DFT results

1. TiSi2 (Fddd), randomly placed Ta atoms on Ti sites, 2.9 per 100 lattice sites, or 9% of the Ti sites, atoms at rest, averaged over directions: PBEsol + Kubo-Greenwood (remark: the extrapolation to zero broadening is over 20% unsure; may be somewhat high, as the method gives the perfect crystal a resistivity too) residual (zero-temperature) resistivity 4.4 μΩ-cm, specific residual resistivity of the defects ρ_0/c 1.5 μΩ cm per % of sites
2. the gas-phase dissociative electron attachment e⁻ + PMe2(OiPr) → PMe(OiPr) + CH3⁻: r²SCAN-D4//ωB97X-D3(BJ) (remark: not checked against measurements) thermodynamic threshold energy at 0 K 2.86 eV
3. Os (P6₃/mmc), free-standing (0001) nanofilm (thickness 0.65 nm), 3 atomic layers thick, top surface covered by an ordered oxygen overlayer at 7.7 atoms nm⁻², T = 300 K, current ∥ [11-20]: r²SCAN (remark: not checked against measurements) ballistic electrical conductance per unit width with a rigid -0.2 eV shift of the Fermi level 7.42 G₀/nm, ballistic electrical conductance per unit width with a rigid -0.1 eV shift of the Fermi level 7.48 G₀/nm, ballistic electrical conductance per unit width with a rigid +0.1 eV shift of the Fermi level 7.85 G₀/nm, ballistic electrical conductance per unit width with a rigid +0.2 eV shift of the Fermi level 7.03 G₀/nm
4. zinc-blende GaAs (F-43m), O on As's site next to a vacancy of Ga, net spin 1 μB at charge -1 and 0 μB at charge -2: DD-r²SCAN (remark: such values missed their lab check) Franck–Condon shift d_FC in charge state -1, from the geometry of charge state -2 0.13 eV, HR factor, q = -1, starting at the q = -2 geometry 11, effective phonon energy ħΩ in charge state -1, along the -1/-2 configuration coordinate 11 meV, Franck–Condon shift d_FC in charge state -2, from the geometry of charge state -1 0.22 eV, HR factor, q = -2, starting at the q = -1 geometry 16, effective phonon energy ħΩ in charge state -2, along the -1/-2 configuration coordinate 13 meV